Ni5Zn2As (I4/mmm), (100) surface, 7.2 Å film; PET-OMat-S (machine-learned potential); surface energy: 1.58 J/m²
RuIr<sub>3</sub>Co (C2/m, No. 12), (100) facet, film thickness 9.7 Å; LDA (remark: doubtful: it includes the strain energy of another functional's geometry); surface energy: 3.32 J/m²
Mg4NiCu2 (R-3m), (0001) surface, 7.0 Å film; PBEsol; surface energy: 0.90 J/m²
potassium fluoride (Pm-3m, No. 221), (110) facet, film thickness 13.5 Å; r2SCAN; surface energy: 0.38 J/m²
BaAl<sub>2</sub>Ge<sub>2</sub> (I4/mmm, No. 139), (100) facet, film thickness 8.5 Å; r2SCAN; surface energy: 0.86 J/m²
Cs<sub>2</sub>GeBr<sub>6</sub> (Fm-3m, No. 225), (110) facet, film thickness 15.1 Å; BLYP+D3(BJ) (remark: doubtful: it includes the strain energy of another functional's geometry); surface energy: 0.28 J/m²
MgLaZnIn<sub>2</sub> (I-4m2, No. 119), (100) facet, film thickness 4.5 Å; HISS (remark: doubtful: it includes the strain energy of another functional's geometry); surface energy: 0.94 J/m²
Ti2CoAl (R3m), (11-20) surface, 8.5 Å film; EAM (force field); surface energy: 1.42 J/m²